Calculated properties

crystal & system & functional & remark & net areal density of Mo atoms added per cycle at 100 °C [atoms/nm²] & net areal density of Mo atoms added per cycle at 200 °C [atoms/nm²] \\
\hline
thermal ALD of Mo on Mo(110) using Mo(N(CH$_3$)$_2$)4 and Si$_2$H$_6$ & doses: 10 Pa for 2 s then 100 Pa for 10 s, with 5 s purges & a mean-field microkinetic model on r2SCAN+rVV10//rev-vdW-DF2 (worse than guessing on published processes) & this model missed its lab check; the model has no sink for the precursor's carbon, so any that stays limits growth; saturation is unsure, as dense layers rebuild the surface; no growth of Mo, with solid SiC favoured; that may be false, as this functional puts deposition too far uphill & 0.00 & 0.00 \\